o-hafnium oxide in Pca2₁, orthorhombic, complex formed by Sr on the Hf site and a H interstitial, charge 0, spin 1/2, about C1 symmetry, nucleus: Hf with 7 O at 2.01 to 2.27 Å, 3.99 Å from the atom with the most spin; DD-PBE0 on HSE06 geometries (remark: this charge is never the stable one; the electron may be partly the host's own); net spin on the atom (in its Voronoi cell) 0.009 electrons